compound, symmetry, case, theory, remark, result
"formation of [GeCl3(OH)2]⁻ from [GeCl2(OH)3]⁻, Cl⁻ and H⁺ in aqueous solution with release of H2O", -, -, r2SCAN-D4/SMD//B3LYP-D4 with no outer waters and a literature proton hydration energy, "not checked against measurements, and ωB97M-V/SMD's mean absolute error on binding constants is 8.1 log units", log K value for the reaction at 25 °C 3.9
adsorbed SiCl2F2 on the Si-terminated (011) surface of MnP-type RhSi (axis convention b < a < c), -, -, rev-vdW-DF2, this method missed its lab check, "adsorption energy ΔE_ads (exothermic negative) -0.37 eV; energy of formation from HF(g), SiH4(g), HCl(g) and H2(g) -4.50 eV"
the gas-phase dissociative ionization e⁻ + i-C3F7OCH3 → CH3OCFCF3 + CF3⁺ + 2 e⁻, -, parent molecule: heptafluoroisopropyl methyl ether, r2SCAN-D4//ωB97X-D3(BJ), -, thermochemical onset at 0 K 12.54 eV
a-Si3N4 with 4.3 NH2/nm² and 4.3 NH/nm², -, "etch step (*N)SiF3 + HCl(g) → *NH + SiClF3(g) (HCl breaking the last Si-N back bond; once the site has reacted with 2 HF), at the Si that starts bonded to F at 1.58, F at 1.58, F at 1.58 and N at 1.67 Å, whose 1.67 Å bond breaks, 1.16 nm² cell", rev-vdW-DF2//r2SCAN+rVV10, "not checked against measurements; one patch of a glass that a learned potential made; one site of one small amorphous model; the surface is metastable, as it has a lower form", energy of adsorption before reaction (negative = favourable) -0.27 eV
bare Cu(111), -, "C atom (in C2H6N; bonded to 3 H and N; one of 2 alike) of the adsorbed product of the step SiMe3* → SiMe2* + Me* (earlier: SiMe3(NMe2) dissociates at its bond to NMe2), coverage 1.14 per nm²", r2SCAN ΔSCF on r2SCAN+rVV10 geometries, "its lab check passed, but had no case like this; the product may have lower forms", BE(C 1s) relative to the Fermi edge with single-line experimental calibration 285.06 eV
TaC, Fm-3m, Au migration by the interstitial mechanism, r2SCAN, -, net Bader charge of the Au atom in the transition state -0.31 e; Au magnetic moment at the saddle point 0.0 Bohr magnetons; transition-state relaxation volume 29.4 Å3; minimum Au-C distance at the transition state 1.97 angstrom; minimum Au-Ta distance at the transition state 2.32 angstrom
"missing O atom with 2 F atoms added, near the boundary of amorphous Al2O3 on amorphous InGaZn4O7", -, 2.2 Å into the amorphous InGaZn4O7 from interface 1, HSE06, one site in one model; shallow levels aren't counted, charge state stable throughout the band gap of amorphous InGaZn4O7 0.00 e
wurtzite GaN, P63mc, "Sc on Ga's site next to a vacancy of Ga, net spin 3 μB at charge 0 and 2 μB at charge -1", HISS, "the spin is unsure; such barriers missed their lab check, and real ones can be far lower", "nonradiative electron capture barrier in the Marcus approximation, charge state 0 before capture 0.85 eV; hole capture barrier from Marcus theory (initial charge state -1) 0.35 eV"
the reaction cyclo[C(CCH)CHCH(O)CHCH]* + O* → cyclo[C(CC)CHCH(O)CHCH]* + OH* on Ru(10-11), -, -, harmonic transition-state theory on optB88-vdW//rev-vdW-DF2, the same calculation in rev-vdW-DF2 missed its lab check on barriers, "log₁₀(k_1/s⁻¹), forward step, per site with θ = 1 for each adsorbed reactant, T = 200 °C -3.7; log₁₀(k_1/s⁻¹), forward step, per site with θ = 1 for each adsorbed reactant, T = 300 °C -0.7; log₁₀(k_1/s⁻¹), forward step, per site with θ = 1 for each adsorbed reactant, T = 400 °C 1.4; log10 of the reverse rate constant in s⁻¹ at 300 °C, per site at unit coverages 3.4"
cubic yttrium sesquioxide, "Ia-3, cubic", "nitrogen-hydrogen pair (N_O–H_i), in its lowest form at each charge", r2SCAN, the pair may not be bound; not checked against measurements, "relaxation volume for q = +3, E_F at the VBM 10.0 Å3; defect relaxation volume in charge state +3 at E_F = E_CBM 23.1 Å3"
H_Se point defect in suspended monolayer 1T-HfSe2, -, -, HSE06, "a shallow level, mostly set by the cell's size; depends on the cell's size; such values missed their lab check", (+/0) level relative to the valence band maximum 1.14 eV; (+/0) level's depth below the conduction band minimum 0.22 eV; vacuum-referenced (+1/0) charge transition level -5.00 eV
"GaN, layered hexagonal, buckling suppressed by constraint, Sc dopant on 25% of cation sites", -, "clamped to the wurtzite phase's (0001) plane at 0% biaxial strain, one quasi-random Ga36Sc12N48 cell", LDA, not checked against measurements, lattice parameter a 3.239 angstrom; lattice parameter c 4.823 angstrom
the reactant complex of the gas-phase oxidative addition W(CO)5 + NH3 → WH(NH2)(CO)5, -, singlet, PW6B95-D3(BJ)//ωB97X-D3(BJ), not checked against measurements, ΔH(298 K) relative to separated reactants -131.3 kJ mol⁻¹
amorphous Si40O40N18C10H14 cell representing SiOCN with 11 at.% H, -, "reaction Si-N + H2 → Si-H + H-N of one molecule with one Si-N bond, at one 1.74 Å bond picked for a low transition state, with the attacked Si bonded to 1 O, 1 N and 2 C, and the leaving N to 1 H and 2 Si at angles of 113° and 121° to the bond, in the product", r2SCAN+rVV10, the glass is a bond-switching model, q_Bader(attacked Si) 2.87 e; atoms-in-molecules (AIM) net charge of the leaving nitrogen -1.61 e; AIM charge on the attacking hydrogen atom from the reactant molecule -0.66 e; q_Bader(transferred H) 0.43 e
O_i in a-In-Zn-O (In:Zn = 2:1), -, "at a site where it rests at charge 0 as a peroxide ion, with O bonded to In at 2.26 Å, In at 2.31 Å, In at 2.34 Å, and O bonded to In at 2.22 Å, In at 2.33 Å, Zn at 2.47 Å, Fermi level at the conduction band minimum, against ½O2", r2SCAN, "a learned potential made the glass; not checked against measurements, and a related check on crystals missed; a single hole may be bound too weakly; one site in one model", formation energy in charge state -1 0.02 eV
solid ZrCl4, -, "chain structure, space group P2/c, 2 formula units per primitive cell", r2SCAN+rVV10//rev-vdW-DF2, the same calculation in rev-vdW-DF2 missed its lab check on differences between like compounds; melting and decomposition are ignored, log10 of the vapor pressure in Pa at 25 °C -3.7; log10 of the vapor pressure in Pa at 75 °C -1.0; log10 of the vapor pressure in Pa at 125 °C 0.9; log10 of the vapor pressure in Pa at 175 °C 2.4; temperature for a sublimation pressure of 1 Torr 437 K
the aqueous cleavage of the Si-N bond of Si(OH)3-NH2 (a cluster model of silicon nitride) by acid hydrolysis with H3O⁺, -, "4 further explicit waters, etchant at 1 mol/L, associative path", ωB97M-V/SMD//B3LYP-D4, this method missed its lab check, "electronic energy of the reactant complex relative to the isolated reactants -80.1 kJ mol⁻¹; relative electronic energy of TS1 (Si–O bond forming, separated reactants = 0) -76.4 kJ mol⁻¹; ΔE_elec of the first intermediate (adduct) vs. separated reactants -96.1 kJ mol⁻¹; ΔE_elec of the H-transfer transition state TS2 vs. separated reactants -78.5 kJ mol⁻¹; ΔE_elec of INT2 (adduct) vs. separated reactants -88.0 kJ mol⁻¹; electronic energy of TS3 (Si-N bond cleavage) relative to the separated reactants -62.9 kJ mol⁻¹"
polar orthorhombic (Pca21) HfO2 with Co on 3.12% of the cation sites and compensating vacancies on 1.56% of the O sites, -, "stress-free, one quasi-random Hf31CoO63 cell", r2SCAN, -, "average clamped static dielectric constant 21.5; long-axis (a) static dielectric constant, strain-clamped 19.1; clamped static relative permittivity along b 22.9; static relative permittivity ε_r along the polar c-axis at constant strain 22.3"
unimolecular decomposition of SiF2(NCO)(g) to SiF(NCO)(g) and F(g), -, -, CCSD(T)//ωB97X-D3(BJ), not checked against measurements, bond cleavage energy at 0 K 4.65 eV
adsorbate-free anatase TiO2(101), -, "ordered monolayer of the alcohol C18H38O (R-OH → RO* + H*, R = octadecyl, H* on a surface anion), 3.45 molecules per nm², 2 per cell", rev-vdW-DF2, "protons moved, so the layer isn't quite the equation's product", "number of gauche torsions along the tails, N_g 0 per cell; mean molecule–substrate bond count 1 per molecule; avg. bond length, adsorbate O to substrate Ti 2.27 angstrom"
"bare CoSi2(111), ending in a Si-Co-Si trilayer", -, "C atom (bonded to 2 H and C, and to Si of the surface; one of 2 alike) of intact adsorbed C2H4, coverage 0.91 per nm²", r2SCAN ΔSCF on r2SCAN+rVV10 geometries, "its lab check passed, but had no case like this", BE(C 1s) relative to the Fermi edge with single-line experimental calibration 283.47 eV
HfZrO4 (hafnium zirconate), "Pc, monoclinic", "lanthanum-for-zirconium substitution (LaZr), polar orthorhombic phase, Hf and Zr in alternate (001) planes, charge -1, atom: O with 1 Hf at 2.01 Å, 1 Zr at 2.05 Å and 1 La at 2.22 Å, 2.2 Å from the defect", r2SCAN ΔSCF, such values missed their lab check, O 1s XPS chemical shift vs. the equivalent site in the defect-free crystal -0.41 eV; O 1s BE shift referenced to the mean over O sites in the pristine host -0.63 eV; initial-state contribution to the O 1s core-level shift relative to the same site in the perfect crystal -0.49 eV; final-state relaxation contribution to the O 1s BE shift from the perfect-lattice value at the same site 0.08 eV
gaseous MoF2⁻, -, "sextet, anion of: molybdenum difluoride", PBE0-D3(BJ)//ωB97X-D3(BJ), "the doublet is spin-contaminated, so the true gap may differ much; a ground state's spin is unsure", electronic energy of the doublet state relative to the sextet state 0.89 eV
"bare tetragonal SrTiO3(001), SrO-ended", -, "etch step SF4(g) → F (on 2 Sr) + F (on 3 Sr and 1 Ti) + SF2 (on 2 O and 2 Sr) (SF4 breaking its S-F bond), 1.21 nm² cell", HSE06-D3(BJ)//r2SCAN+rVV10, not checked against measurements, ΔE from the separated reactants to the product -4.77 eV